DFT results

- SnSi3O8 (C2), -1% biaxial strain in the (001) plane: GGA-PBE E(ε) − E(0) 0.696 meV/atom, ⟨σ∥⟩ (tension positive) -0.375 GPa
- hcp Fe, sheared by +2.25% between the [1-100] and [11-20] axes: MEAM (force field) E(ε) − E(0) -2.424 meV/atom, shear stress component 0.098 GPa
- Ga2O3 (R-3), -1.2% uniaxial strain along [0001]: GGA-PBE (remark: doubtful: it includes the strain energy of another functional's geometry) E(ε) − E(0) 3.809 meV/atom
- Ba2ScGaO4F2 (I4/mmm), ε_biax = +1% in the (110) plane: WC E(ε) − E(0) 1.857 meV/atom, ⟨σ∥⟩ (tension positive) 2.141 GPa